First-principles data

Task: estimate the RPBE result for the (0001) surface of Pt3InSn (space group R-3m) (remark: on (0001), next to Pt).
Answer: barrier to splitting gaseous H2 in RPBE 0.97 eV, transition-state energy for splitting H2 in RPBE 0.97 eV and energy of H2's fragments side by side in RPBE 0.60 eV